Calculated properties

crystal, space group, case, functional, result
monoclinic Hf2TiPd2Ni2P4, Pm, pressurized to 8 GPa, DFT-HSE06, average DOS within approximately ±0.4 eV of the Fermi level 0.158 states/eV per atom
monoclinic Au3Bi3Te5Se, Cm, -, DFT-r2SCAN, ΔE_f -0.11 eV atom⁻¹